{"compound": "HfPdNiAl(101̄0) slab", "space_group": "P6₃mc, hexagonal", "system": "10.8 Å thin film", "method": "GAM", "mean density of states in a window of roughly ±0.2 eV centred on EF [states/eV per atom]": 0.636}